crystal, method, remark, binding energy of the free neutral atom to the sheet (positive if bound) [eV]
isolated yttrium adatom on an unsupported 2H-WS₂ monolayer, rev-vdW-DF2, the same atoms are lower as another defect; not checked against measurements, 1.97
isolated yttrium adatom on an unsupported 2H-MoSe₂ monolayer, rev-vdW-DF2, the same atoms are lower as another defect; not checked against measurements, 2.08
an adatom of In on free-standing monolayer 1T-SnS2, r2SCAN+rVV10, depends on the cell's size; not checked against measurements, 2.38
isolated gold adatom on an unsupported 2H-MoS₂ monolayer, r2SCAN+rVV10, not checked against measurements, 1.04
isolated iodine adatom on an unsupported 2H-WSe₂ monolayer, rev-vdW-DF2, not checked against measurements, 0.73
interstitial S inside the layer in free-standing monolayer 1T-ZrS2, HSE06, the same atoms are lower as another defect; depends on the cell's size; not checked against measurements, -0.26
Co adatom on free-standing monolayer black phosphorus, r2SCAN+rVV10, the same atoms are lower as another defect; not checked against measurements, 3.23
an adatom of Ni on free-standing monolayer GaS, rev-vdW-DF2, not checked against measurements, 3.17
single Ru atom adsorbed on a suspended h-BN monolayer, r2SCAN+rVV10, not checked against measurements, 0.89
single antimony atom adsorbed on a suspended InSe monolayer, HSE06, "lacks dispersion, which matters here; not checked against measurements", 0.05
an adatom of Sb on free-standing monolayer 2H-MoTe2, r2SCAN+rVV10, not checked against measurements, 0.40
adsorbed C atom (C_ad) on free-standing monolayer 1T-PtSe₂, HSE06, depends on the cell's size; the same atoms are lower as another defect; not checked against measurements, 3.21
substrate-free 1L 1T-HfS₂ containing an intralayer C interstitial, HSE06, the same atoms are lower as another defect; not checked against measurements, 3.50
an adatom of H on free-standing monolayer GeSe (puckered), HSE06, not checked against measurements, 1.17
adsorbed Sb atom (Sb_ad) on free-standing monolayer 1T-ZrSe₂, HSE06, not checked against measurements, 0.60
adsorbed platinum atom on freestanding single-layer arsenene (β phase), r2SCAN+rVV10, the same atoms are lower as another defect; depends on the cell's size; not checked against measurements, 4.04
single chlorine atom adsorbed on a suspended GaSe monolayer, r2SCAN+rVV10, not checked against measurements, 1.21
Ti-adatom defect on free-standing monolayer GeS in the puckered phase, HSE06, the same atoms are lower as another defect; not checked against measurements, 2.96
an adatom of O on free-standing monolayer BiOCl, r2SCAN+rVV10, the same atoms are lower as another defect; not checked against measurements, 0.45